First-principles data

Ga3AlN3As (Cm), Si substituting for Ga (next to 4 N), 16.7% Si; r2SCAN; mean density of states in a window of roughly ±0.4 eV centred on EF: 0.075 states/eV per atom
double perovskite NaLa2RuO6, Ba replacing La, substitution level 1/8; GAM (remark: not the ground state); net magnetic moment of the simulation cell (spin only): 11 μB; maximum spin magnetic moment on a single atom: 1.941 μB
CaLaPt4Sn2 (#187); r2SCAN; lattice constant a: 4.572 angstrom; c lattice constant: 9.396 angstrom
Mo4Pd3Pt5 (C2); r2SCAN; mass density: 15.44 g/cm3; average distance from each atom to its closest neighbor: 2.724 angstrom; lattice constant a: 9.178 angstrom; b: 8.284 angstrom; c lattice constant: 4.815 angstrom; cell angle beta (conventional cell): 99.54 degrees
Zr2TiMoSe8 (#12); OFR2; mean density of states in a window of roughly ±0.4 eV centred on EF: 0.510 states/eV per atom
BaPtGa (001) surface (#198), d_slab = 6.8 Å; r²SCAN+rVV10+SOC (remark: doubtful: it includes the strain energy of another functional's geometry); E_surf: 0.97 J/m2
NbFeNi2 (#139); PBEsol; minimum optical phonon frequency ω_min at the Γ point (imaginary modes negative): 189.4 cm-1
Ac2FeN3 (Immm); HSE06; calculated largest spacing between adjacent energy levels near the Fermi level: 0.667 eV; calculated electronic gap between occupied and empty levels: 0.667 eV; maximum spin magnetic moment on a single atom: 2.745 μB
Hf4TaN4 (100) surface (#87), d_slab = 14.0 Å; r2SCAN; mean density of states in a window of roughly ±0.2 eV centred on EF: 0.342 states/eV per atom
Zr3Ti2NbN6 (#156); rSCAN; mean density of states in a window of roughly ±0.4 eV centred on EF: 0.377 states/eV per atom
Ni2AuIn4 (R-3m), (10-11) surface, 3.6 Å film; PET-OMat-S (machine-learned potential); E_surf: 0.65 J/m2
ScZrZn2 (#123), neutral Zn on the Zr site, 32-site supercell, all Δμ = 0 relative to the elemental phases; r²SCAN+SOC (remark: doubtful: it includes the strain energy of another functional's geometry); ΔEf: 0.68 eV
La3Pt2Cu4, (001) film, about 8 Å thick ({10-11} on the underlying hexagonal axes), with Ni for the outermost Cu; MVS; electron work function: 2.81 eV
Cd3Zn2S2Se3 (#160); r²SCAN+D4; calculated largest spacing between adjacent energy levels near the Fermi level: 1.095 eV; calculated electronic gap between occupied and empty levels: 1.095 eV
BaV2F6 (10-11) surface (#162), d_slab = 14.3 Å; r2SCAN (remark: not the ground state); maximum spin magnetic moment on a single atom: 2.433 μB
Cd3Hg2S2Te3 (010) surface (#8), d_slab = 8.8 Å; HSE06; calculated min. direct gap: 1.938 eV
HfCoAl (#157), neutral Hf on the Al site, 27-site supercell, all Δμ = 0 relative to the elemental phases; r2SCAN; ΔEf: 1.15 eV
AuSb (#166), Sn replacing Sb, substitution level 1/14; PBEsol; mean density of states in a window of roughly ±0.4 eV centred on EF: 0.426 states/eV per atom
Bi2STeI2, 2D form; HISS (remark: doubtful); IP: 6.89 eV
Ga2GeSe (#122); GLLB-SC; calculated min. direct gap: 0.817 eV
Sc2ZrAl6 (P6/mmm), neutral Al-on-Zr antisite, 54-atom cell; LDA; mean density of states in a window of roughly ±0.4 eV centred on EF: 0.374 states/eV per atom
Ga2AlAs3 (R3); DD-PBE0; calculated largest spacing between adjacent energy levels near the Fermi level: 1.288 eV; calculated electronic gap between occupied and empty levels: 1.288 eV
Cs2SiH6 (110) surface (#225), d_slab = 8.9 Å; PBEsol; E_surf: 0.19 J/m2
In5Ga2P3Sb4 (#8), neutral P vacancy (site 2 of 3), 42-site supercell, all Δμ = 0 relative to the elemental phases; LDA (remark: doubtful: it includes the strain energy of another functional's geometry); ΔEf: 1.96 eV
AgSb2Te4 (#166); HSE06+D3(BJ); mean density of states in a window of roughly ±0.2 eV centred on EF: 0.374 states/eV per atom
NbRh2Al, (110) slab, thickness ~8 Å, Ga replacing the outermost Al atoms; HISS; electron work function: 4.52 eV
Sn3PbO8 (#6); MACE-MPA-0 (machine-learned potential) (remark: doubtful: it relaxed to a cell whose proportions differ from the given one's by over 8%); Hill shear modulus: 39.28 GPa; Young's modulus (Voigt–Reuss–Hill average): 95.97 GPa; highest zone-center phonon frequency of the computed cell: 593.7 cm-1; mixing enthalpy with respect to Pnma PbO2 and Pnma SnO2: 8.352 meV per atom; Voigt-Reuss-Hill Poisson ratio ν_VRH: 0.221; longitudinal wave speed cL in a polycrystal: 3.875 km/s
Y2V2O7 (#227), In replacing vanadium, substitution level 1/8; r2SCAN; mean density of states in a window of roughly ±0.4 eV centred on EF: 0.194 states/eV per atom; spin polarization P close to the Fermi level: 99.96 %; net magnetic moment of the simulation cell (spin only): 6 μB; maximum spin magnetic moment on a single atom: 0.859 μB
CoCu (P4/nmm); MACE-MPA-0 (machine-learned potential); ΔHf: 0.11 eV per atom
Rh4Ni5 (I4/mmm), (100) surface, 7.7 Å film; HSE06; electron work function: 4.13 eV
Ba2InO3Cl (100) surface (#129), d_slab = 10.5 Å; PBEsol; E_surf: 0.72 J/m2
LuPtAl (#62); HSE06; mean density of states in a window of roughly ±0.4 eV centred on EF: 0.339 states/eV per atom